Calculated properties

zinc-blende ZnSe
functional: sX-LDA
computed largest E_g near the Fermi energy: 2.304 eV
computed electronic gap between occupied and empty levels: 2.304 eV
experiment: band gap = 2.7 eV (p-type)

Mg3Cd2Zn3S8 (Pm), point defect Mg_{Cd}^0 (site 2 of 2), 32 atoms per supercell
functional: SCAN+rVV10
computed largest E_g near the Fermi energy: 2.510 eV
computed electronic gap between occupied and empty levels: 2.510 eV